RPBE on rescaled PBEsol geometries run on nickel disilicide, open [11-2] step on the (111) surface, unreconstructed fluorite lattice, single-height step modelled by a stepped (132) surface, terraces 7.6 Å across capped by a whole Si-Ni-Si triple layer, third most favourable edge in PBEsol with chemical potentials halfway between their limits, 4-coordinate Ni as the most undercoordinated atom, 1 Si atom missing per repeat compared with the bulk and terraces (remark: rough, as it depends on the slab's thickness; such dipoles came out smaller than the few measured ones) finished: step dipole moment per repeat unit (positive when it reduces the work function) = 0.075 D
DFT-PBEsol run on molybdenum (space group Im-3m, cubic), [0-11] step (for a miscut toward (100)) on the (211) surface, unreconstructed, monatomic step, from vicinal (311), terrace width 7.2 Å (remark: such dipoles came out smaller than the few measured ones) finished: step dipole moment per repeat unit (positive when it reduces the work function) = 0.161 D
DFT-PBEsol run on ruthenium aluminide (space group Pm-3m, cubic), step running parallel to [010] on Al-terminated (100) terraces, unreconstructed, one layer high, from the vicinal (501) surface with terraces 14.9 Å wide, second lowest-energy edge termination in PBEsol at midway chemical potentials, whose least coordinated atom is Al with 8 neighbours, with 0.5 fewer Al atoms per period than the crystal and its terraces would have (remark: such dipoles came out smaller than the few measured ones) finished: step dipole moment per repeat unit (positive when it reduces the work function) = -0.627 D
r2SCAN+rVV10 on rescaled PBEsol geometries run on TiN (space group Fm-3m), B step (close-packed, with a triangular microfacet) on the N-ended (111) surface, unreconstructed, one layer high, from the vicinal (553) surface with terraces 11.2 Å wide, lowest-energy edge termination in PBEsol at midway chemical potentials, whose least coordinated atom is N with 3 neighbours, with 0.67 fewer N atoms per period than the crystal and its terraces would have (remark: such dipoles came out smaller than the few measured ones) finished: step dipole moment per repeat unit (positive when it reduces the work function) = 1.695 D
DFT-PBEsol run on copper (space group Fm-3m, cubic), open [11-2] step on the (111) surface, unreconstructed, monatomic step, from vicinal (243), terrace width 7.6 Å (remark: such dipoles came out smaller than the few measured ones) finished: step dipole moment per repeat unit (positive when it reduces the work function) = 0.295 D
RPBE on rescaled PBEsol geometries run on iridium (space group Fm-3m, cubic), close-packed A-step edge (square microfacet) on the (111) face, unreconstructed, monatomic step, from vicinal (557), terrace width 13.3 Å (remark: such dipoles came out smaller than the few measured ones) finished: step dipole moment per repeat unit (positive when it reduces the work function) = 0.129 D
RPBE on rescaled PBEsol geometries run on scandium trialuminide, open [11-2] step on the (111) surface, L12 structure, unreconstructed, one layer high, from the vicinal (132) surface with terraces 5.8 Å wide, lowest-energy edge termination in PBEsol at midway chemical potentials, whose least coordinated atom is Sc with 6 neighbours, with 0.33 more Sc atoms per period than the crystal and its terraces would have (remark: such dipoles came out smaller than the few measured ones) finished: step dipole moment per repeat unit (positive when it reduces the work function) = 1.337 D
LDA on rescaled PBEsol geometries run on Ru (space group P63/mmc), step along [-12-10] on the (10-10) surface, unreconstructed, terrace ending in a close pair of planes, one layer high, from the vicinal (30-31) surface with terraces 12.7 Å wide, lowest-energy edge termination in PBEsol, whose least coordinated atom is Ru with 8 neighbours (remark: such dipoles came out smaller than the few measured ones) finished: step dipole moment per repeat unit (positive when it reduces the work function) = -0.030 D